DFT results

Calculations on ScSe5 (space group Cmcm) with optB88-vdW (remark: doubtful) yield an average DOS within approximately ±0.4 eV of the Fermi level of 0.408 states/eV per atom.
Calculations on the (100) surface of Mg2Ag2In (space group P4/mbm) (3.8 Å film) with HISS (remark: doubtful) yield a work function Φ of 3.9 eV.